HSE06 predicts that a (100) film of Y2HfGa2 (thickness ≈ 14 Å, indices referred to the ordered cell, Al substituted for the outermost Ga) has a WF of 3.3 eV.
vdW-DF-C09 gives the (100) facet of lanthanum cobalt phosphide oxide (LaCoPO) [P4/nmm] (3.9 Å thick) a WF of 3.8 eV.
PBEsol predicts that the (100) surface of Rh2CoSe6 [C2/m] (9.1 Å film) has a WF of 5.0 eV.
HSE06 gives a (100) film of ScZr2Co (thickness ≈ 9 Å, indices referred to the ordered cell, Ni substituted for the outermost Co) (remark: doubtful: a missing or small moment may come from starting with too little spin, or none) a WF of 3.4 eV.
PBEsol predicts that a NbSi2C3(100) slab [Imm2] (9.4 Å thick) has a WF of 4.1 eV.
PBEsol gives a (001) film of La4GeSb (thickness ≈ 9 Å, indices referred to the ordered cell, P substituted for the outermost Sb) a WF of 3.2 eV.
HSE06 gives an AgGa2Al3(010) slab [C2/m] (8.7 Å thick) a WF of 4.0 eV.
BEEF-vdW predicts that a (010) film of Sc3Ta2NbC6 (~14 Å slab cut parallel to the {11-20} planes of the hexagonal parent structure) has a WF of 4.1 eV.
HSE03 gives the (100) surface of GdCu2Ge2 [I4/mmm] (6.0 Å film) a WF of 4.2 eV.
PBEsol predicts that an AgCrTe2(10-10) slab [R-3m] (4.5 Å thick) has a WF of 4.6 eV.
HSE06 gives an Ir5Rh4(001) slab [I4/mmm] (7.6 Å thick) a WF of 5.5 eV.
HSE12 gives a TiTa2NbMo4(11-20) slab [R-3m] (9.0 Å thick) a WF of 4.7 eV.
optPBE-vdW gives a BaSr2RhO5(100) slab [Immm] (7.6 Å thick) a WF of 3.2 eV.
HSE06 gives a Pt4Zn3Ga(100) slab [I4/mmm] (8.0 Å thick) a WF of 4.7 eV.
r2SCAN predicts that the (100) surface of Y2PdGe2 [P4/mbm] (13.5 Å film) has a WF of 3.2 eV.
LDA gives a ZrCuGa(11-20) slab [P-6m2] (6.2 Å thick) a WF of 4.2 eV.